Task: estimate the optB88-vdW//rev-vdW-DF2 result for the surface reaction CH3CO* → CH2CO* + H* on the Si-terminated IrSi(011) surface (axes b < a < c) (remark: not checked against measurements).
Answer: reaction energy (each species adsorbed separately) 0.44 eV

Q: What does r2SCAN+rVV10 give for the reaction O-H* + Ru(PhEt)(Et-chd) → O-Ru(PhEt)(Et-chd·H)* (Ru(PhEt)(Et-chd) = (1-ethyl-1,4-cyclohexadiene)(ethylbenzene)ruthenium) on a-HfO2 (6.7 OH/nm²) (supercell area of 1.19 nm²) (remark: this method missed its lab check on barriers; a lower path may exist; a structure isn't fully relaxed; crowded by its periodic images; one patch of a glass that a learned potential made)?
A: The activation barrier (from the adsorbed state) is 1.37 eV and the transition-state energy (relative to the separated reactants) is -0.03 eV.

Task: estimate the r2SCAN result for an O atom (bonded to 2 In and 1 Zn; 3.07 Å from the defect) at an O vacancy (charge 0; the missing O was bonded to 1 In and 3 Zn; nearest metals In at 1.7 Å, Zn at 2.0 Å, Zn at 2.3 Å, Zn at 2.5 Å and Zn at 3.4 Å) in In-Ga-Zn oxide (amorphous, 3:1:2 metal atomic ratio) (remark: not checked against measurements; a learned potential made the glass; it may ionize in a larger cell; with the core hole its sign may differ).
Answer: initial-state O 1s binding-energy shift (relative to its element's mean in the defect-free film) -0.03 eV and initial-state O 1s binding-energy shift (relative to the same atom without the defect) -0.06 eV

Q: What does DD-r2SCAN give for the F_i–P_N complex in wurtzite GaN (most stable configuration of each charge state) (remark: not checked against measurements)?
A: The lowest principal value of the elastic dipole (positive if it expands the crystal) (charge +1, Fermi level at the valence band top) is 22.7 eV, the middle principal value of the elastic dipole (positive if it expands the crystal) (charge +1, Fermi level at the valence band top) is 29.6 eV and the highest principal value of the elastic dipole (positive if it expands the crystal) (charge +1, Fermi level at the valence band top) is 31.6 eV.

Q: What does r2SCAN+rVV10 give for tetrakis(tert-butoxo)hafnium adsorbed on a full inhibitor layer of bis(dimethylamino)dimethylsilane (bound by SiMe2(NMe2)2 → SiC6H17N2* + ½ H2; 1.9 per nm²), less one molecule per cell, on Ru(0001) (clean surface) (supercell area of 1.57 nm²) (remark: not checked against measurements)?
A: The molecular adsorption energy (negative if bound) is -1.44 eV.

Q: What does r2SCAN + a Boltzmann size-effect model give for L12 ZrRh3 (monocrystalline, zero surface specularity, mean over crystallographic orientations) (remark: not checked against measurements; its bulk resistivity comes from a calculation that missed its lab check)?
A: The square-wire resistivity at 295 K (5 nm wide) is 27.1 μΩ cm, the square-wire resistivity at 295 K (10 nm wide) is 19.3 μΩ cm, the square-wire resistivity at 295 K (20 nm wide) is 15.4 μΩ cm and the square-wire resistivity at 295 K (50 nm wide) is 13.1 μΩ cm.

Q: What does LDA give for polar orthorhombic Hf0.5Zr0.5O2 with both Sn substitution (6.25% of cation sites) and uncompensated O-site vacancies (3.12% of O sites) (zero external stress, single Hf15Zr15Sn2O62 SQS cell, concerted ferroelectric switching by O migration across the cation layers via Pbcm) (remark: not checked against measurements)?
A: The switching barrier is 125.9 meV per formula unit, the energy of the reversed state relative to the start, with the dopants left in place is 1.8 meV per formula unit and the spontaneous polarization (half the charge switched along c) is 65.3 μC/cm².

Q: What does HSE06 on r2SCAN geometries give for an O atom (bonded to 3 In and 1 Zn; 3.07 Å from the defect) at an O vacancy holding two H (charge 0; as two H on metals; the missing O was bonded to 2 In and 2 Zn; nearest metals Zn at 1.8 Å, Zn at 2.0 Å, In at 2.2 Å, Ga at 3.4 Å and Ga at 3.5 Å) in amorphous InGaZnO4 cooled from the melt at 270 K/ps (remark: such values missed their lab check; a learned potential made the glass; includes a lasting rearrangement of the glass)?
A: The quadrupole coupling C_Q of ¹⁷O is 2.92 MHz.

Task: estimate the LAK on r2SCAN geometries result for an O atom (bonded to 2 In, 1 Ga and 1 Zn; 3.96 Å from the defect) at an O vacancy holding one H (charge +1; as H on metal; the missing O was bonded to 2 In and 1 Zn; nearest metals In at 1.9 Å, Zn at 2.3 Å, In at 2.6 Å, Ga at 2.9 Å and Ga at 3.3 Å) in In-Ga-Zn oxide (amorphous, 3:2:1 metal atomic ratio) (remark: such values missed their lab check; a learned potential made the glass; includes a lasting rearrangement of the glass).
Answer: quadrupole coupling C_Q of ¹⁷O 0.98 MHz

Task: estimate the LDA on rescaled PBEsol geometries result for the ledge along [001] on the (110)-oriented surface of Mo (Im-3m, No. 229) (not reconstructed, height of one monolayer) (remark: the same calculation in r2SCAN+rVV10 missed its lab check).
Answer: ratio of step energies (this one's per length to that of the step along [1-11]) 1.31 and step formation energy per length (extrapolated to an isolated step from terraces 4.4 to 13.3 Å wide) 222.5 meV/Å

Task: estimate the r2SCAN+rVV10 result for the reaction Sr* + 2 F* + 2 SiH4(g) → Sr vacancy + SrH2(g) + 2 SiH3F(g) at a top Sr atom (originally bonded to 7 F) on SrF2(111) (cell area 1.29 nm²) (remark: this method missed its lab check on which materials etch).
Answer: overall reaction energy per atom removed 9.14 eV

Task: estimate the ωB97M-V/SMD//B3LYP-D4 result for the first transition state in the aqueous cleavage of the In-O bond of In(OH)2(H2O)-OIn(OH)2(H2O) (a cluster model of In2O3) by two HF (3 further explicit waters, etchant at 1 mol/L, its parts already together, a path on which the metal first binds the new group; at this point: In-F forms and H transfer).
Answer: In-O Wiberg bond order (bond to the leaving group) 0.39, intrinsic atomic orbital charge on the central In 1.63 e, intrinsic atomic orbital charge on the leaving O -0.90 e and In-F Wiberg bond order (forming bond) 0.11

Q: What does ωB97X-D3(BJ) give for an intermediate in the gas-phase ligand metathesis RhCl(PF3)2 + AlH3 → RhH(PF3)2 + AlH2Cl (spin singlet, original and newly formed bonds coexisting)?
A: The Rh-Cl distance (bond that the reaction breaks) is 2.39 Å, the Rh-Cl Mayer bond order (bond that the reaction breaks) is 0.50, the Al-H distance (bond that the reaction breaks) is 1.78 Å, the Al-H Mayer bond order (bond that the reaction breaks) is 0.40, the Rh-H distance (bond that the reaction forms) is 1.69 Å and the Rh-H Mayer bond order (bond that the reaction forms) is 0.49.

Task: estimate the CCSD(T)//PBE0-D3(BJ) result for the gas-phase reaction In(Me-amd) + H2O → In(OH) + HMe-amd (Me-amd: N,N'-dimethylacetamidinato) (remark: not checked against measurements; the saddle lies below the separated products; the reactants first form a complex; the barrier from the reactants' complex may be much higher).
Answer: activation enthalpy at 298 K (one step, from separated reactants) -21.1 kJ/mol

Task: estimate the HSE06 on r2SCAN geometries result for a Zn atom (neighbours O at 1.92, 1.92 and 2.01 Å; nearest metal Zn at 2.53 Å; 2.18 Å from the defect) at an O vacancy (charge +1; the missing O was bonded to 5 Zn; nearest metals Zn at 2.2 Å, Zn at 2.2 Å, Zn at 2.3 Å, Zn at 2.4 Å and Zn at 2.7 Å) in amorphous Ga-Zn oxide (Ga:Zn = 1:5) (remark: not checked against measurements; a learned potential made the glass; it may ionize in a larger cell; the isotropic part lacks core polarization; this form is never the stable one in HSE06).
Answer: isotropic ⁶⁷Zn hyperfine coupling 161 MHz, principal ⁶⁷Zn hyperfine value (smallest in size) 150 MHz, principal ⁶⁷Zn hyperfine value (middle in size) 153 MHz and principal ⁶⁷Zn hyperfine value (largest in size) 180 MHz

Q: What does r2SCAN on HSE06 geometries give for the Pt_Si defect in β-Si3N4 (P6_3/m, No. 176) (charge -1, spin 1/2, about C1 symmetry, nucleus: N with 2 Si at 1.66 Å and 1 Pt at 2.12 Å, 2.12 Å from the atom with the most spin)?
A: The quadrupole coupling eQVzz/h of ¹⁴N is -2.25 MHz and the net spin on the atom (in its Voronoi cell) is 0.210 electrons.